Computed values

r²SCAN+rVV10 gives SnVTe4 [C2/m] a net spin moment of 0.00 μB/atom.